Simulation summary

| formula | symmetry | system | method | remark | result |
|---|---|---|---|---|---|
| Cu$_{2}$HgSiS$_{2}$TeSe | P1 | -4.5% biaxial strain in the (001) plane | DFT (r2SCAN) | - | conduction-band effective mass 0.14 m_0 |
| nickelous oxide | I4/mmm | spins up-up-down | r²SCAN+rVV10 | doubtful | magnetic energy difference E − E(FM start) -120.4 meV per Ni atom |
| Fe$_{4}$Pt$_{3}$Ni | C2/m | - | PET-OMat-S (machine-learned potential) | - | lowest q = 0 optical phonon frequency ν$_{opt}$ (minus sign if imaginary) 80.70 cm-1 |
| AgSnGe$_{2}$Te$_{4}$ | P2/m | - | DFT (LDA) | doubtful: it includes the strain energy of another functional's geometry | E$_{form}$ -0.1 eV/atom |
| Ag$_{5}$Pd$_{5}$Sn$_{2}$ | Pmm2 | Pmm2 order with 58% unlike pairs | DFT (r2SCAN) | - | volume per atom 17 Å³/atom |
| B$_{4}$BiAsSb$_{2}$ | Amm2 | - | hybrid DFT (HSE06) | - | largest As–ligand distance in the first coordination shell 2.195 Å |
| ScTi$_{3}$Bi$_{2}$P$_{2}$ | P3m1 | P3m1 order with 24% unlike pairs | hybrid DFT (HSE06) | doubtful: a label or description may not fit the structure that was computed | D(E) averaged from about 0.4 eV below to about 0.4 eV above E$_{F}$ 0.489 states/eV per atom |
| Mg$_{4}$MnSe$_{4}$Te | I$\bar{4}$ | - | hybrid DFT (HSE06) | - | ρ 3.580 g/cm^3; average nearest-neighbor distance 2.598 Å; lattice parameter a 9.559 Å; lattice parameter c 6.048 Å; mean bond length between the Mg site and its 4 nearest neighbours 2.631 Å |
| Ag$_{4}$SiCS$_{6}$ | Pm | - | DFT (r2SCAN) | - | harmonic average of the effective mass of holes over crystal directions 0.598 m_0; median optical transition energy 4.981 eV |
| Y$_{3}$ZrIr$_{2}$Rh$_{2}$ | P4mm | - | vdW-DF-C09 | doubtful: it includes the strain energy of another functional's geometry | E$_{form}$ -0.8 eV/atom |
| Y$_{2}$Cu$_{2}$Ga | Cmmm | - | BLYP | doubtful: it includes the strain energy of another functional's geometry | E$_{form}$ -0.4 eV/atom |
| HfZr$_{5}$GaSb$_{2}$ | Amm2 | -3% biaxial strain in the (001) plane | r²SCAN+SOC | - | volume per atom 21 Å³/atom |